Simulation summary

When the (100) surface of SrSbBr (Fdd2) (4.9 Å film) is calculated with PBE0@PBE (remark: doubtful: the cells may differ in a second way, such as a distortion that only some of them made, so their differences needn't come from the stated change), the valence band maximum below the vacuum level is 4.69 eV.
We ran r2SCAN+D3(BJ) on a free-standing 2D crystal of hexagonal InS (indium monosulfide) (P6_3/mmc) (2 layers) and found that its valence band maximum below the vacuum level is 6.35 eV.